Simulation summary

- TiAlN₂ [I4₁/amd], He interstitial defect, most stable site, He next to 2 Ti and 4 N and 2 Al: DFT (r2SCAN) nearest He–Ti separation 1.81 angstrom, nearest He–N separation 1.90 angstrom, nearest He–Al separation 2.01 angstrom, separation of the helium atom from the closest ideal He-neighboring titanium lattice site 1.71 angstrom